Calculated properties

When cubic Ta$_4$Pt$_4$Al$_3$In [P-43m, no. 215] is calculated with DFT-PBEsol, the birefringence (n$_e$ − n$_o$) is 0.000.

When cubic Mg$_3$BeC$_2$ [Pn-3m, no. 224] is calculated with SG4, the birefringence (n$_e$ − n$_o$) is 0.000.